DFT results

| compound | case | functional | ZPE correction to E_a (adsorbed state → TS) [eV] | ΔE_ZPE of the transition state vs. separated reactants [eV] | vibrational zero-point correction to ΔE_ads of the unreacted molecule [eV] | zero-point energy correction to the reaction energy relative to the separated reactants [eV] |
|---|---|---|---|---|---|---|
| dimerized Si(100)-(2×1) with one terminal Si-F bond per dimer atom | etch step (*Ge)(*Si)SiF2 + HF(g) → (*Ge)SiF3 + *SiH (HF breaking the Si-Si back bond; once the site has reacted with 1 F2; Ge in place of one of the site's Si neighbours), lateral cell size: 1.18 nm² | r2SCAN+rVV10 | -0.12 | -0.05 | 0.07 | 0.04 |